First-principles data

r2SCAN predicts that C replacing N (next to 1 Ga) in ordered Sr3Al0.5Ga0.5N3 (P-6) (1 in 12) has a total spin moment per cell of 1 μB and a largest local magnetic moment (spin contribution) of 0.462 μB. EAM (force field) predicts that CoAgCu2 (P-6m2) has a cell volume per atom of 13 Å^3/atom.